Calculated properties

According to r2SCAN, hcp Ru(10-10) with one adsorbed S atom per cell (cut with its top layer 0.78 Å above the next, 92 Å² surface cell) has an average Ru–S bond length between deposited atoms and the substrate of 2.39 Å.